Simulation summary

Calculations on BaYAgSe3 [P21/m] with r2SCAN+rVV10 yield a single-crystal elastic constant C44 of 27.0 GPa, a single-crystal elastic constant C55 of 20.0 GPa, a single-crystal elastic constant C66 of 39.5 GPa, a single-crystal elastic constant C15 of -7.4 GPa, a single-crystal elastic constant C25 of 0.3 GPa and a single-crystal elastic constant C35 of 0.6 GPa.
With r2SCAN, we obtain for YZrPt2 [P21/m] a single-crystal elastic constant C44 of 54.1 GPa, a single-crystal elastic constant C55 of 25.7 GPa, a single-crystal elastic constant C66 of 52.2 GPa, a single-crystal elastic constant C15 of 9.3 GPa, a single-crystal elastic constant C25 of 10.7 GPa and a single-crystal elastic constant C35 of 2.4 GPa.
With r2SCAN+rVV10, we obtain for orthorhombic C1 O3 Sn1 [Pnma, No. 62] (remark: elastically unstable) a single-crystal elastic constant C44 of -3.9 GPa, a single-crystal elastic constant C55 of 11.2 GPa and a single-crystal elastic constant C66 of 0.4 GPa.
Calculations on orthorhombic Ca2 Ge1 In2 Sr1 [Cmcm, No. 63] with r2SCAN yield a single-crystal elastic constant C44 of 29.1 GPa, a single-crystal elastic constant C55 of 33.8 GPa and a single-crystal elastic constant C66 of 18.7 GPa.
Calculations on Ti2VCu [P4/mmm] with r2SCAN yield a single-crystal elastic constant C11 of 166 GPa, a single-crystal elastic constant C12 of 104 GPa, a single-crystal elastic constant C13 of 111 GPa, a single-crystal elastic constant C33 of 158 GPa, a single-crystal elastic constant C44 of 69.2 GPa and a single-crystal elastic constant C66 of 69.6 GPa.
Calculations on Ba2CaCoV2F14 [C2/c] with r2SCAN+U yield a single-crystal elastic constant C11 of 100 GPa, a single-crystal elastic constant C12 of 52.9 GPa, a single-crystal elastic constant C13 of 39.0 GPa, a single-crystal elastic constant C22 of 112 GPa, a single-crystal elastic constant C23 of 47.5 GPa and a single-crystal elastic constant C33 of 116 GPa.
With r2SCAN, we obtain for orthorhombic ordered Ba₁.₅Ca₁.₅MoN₄ [P2₁2₁2₁, No. 19] a single-crystal elastic constant C44 of 30.7 GPa, a single-crystal elastic constant C55 of 27.6 GPa and a single-crystal elastic constant C66 of 19.0 GPa.
Calculations on rhombohedral La1 S8 Ti4 [R-3m, No. 166] with r2SCAN yield a single-crystal elastic constant C11 of 136 GPa, a single-crystal elastic constant C12 of 28.3 GPa, a single-crystal elastic constant C13 of 31.1 GPa, a single-crystal elastic constant C33 of 88.6 GPa, a single-crystal elastic constant C44 of 29.9 GPa and a single-crystal elastic constant C14 of -12.8 GPa.